Simulation summary

LDA run on HfZr2S6, sheet finished: EA = 5.52 eV
HSE06@PBE run on ZrMo₂O₈, ultrathin sheet finished: EA = 4.89 eV